DFT results

| Compound | Space group | Theory | Elastic stiffness c44 [GPa] | VRH Poisson's ratio | Isotropic aggregate VP [km/s] | Transverse elastic wave velocity in the polycrystal [km/s] | Elastic Debye temperature θD [K] |
|---|---|---|---|---|---|---|---|
| hexagonal Al3V2Hf3 | P63/mcm, No. 193 | MACE-MPA-0 (machine-learned potential) | 44.20 | 0.352 | 4.623 | 2.208 | 285.2 |